Q: What does GGA-PBEsol give for Magnéli phase V8O15 (+2.25% uniaxial strain along [010])?
A: The average DOS within approximately ±0.4 eV of the Fermi level is 0.544 states/eV per atom, the spin polarization P close to the Fermi level is 71.08 %, the largest single-site spin moment (m_max) is 1.106 Bohr magnetons, the strain energy is 4.645 meV atom⁻¹ and the longitudinal stress in uniaxial tension (+) or compression (−) is 6.870 GPa.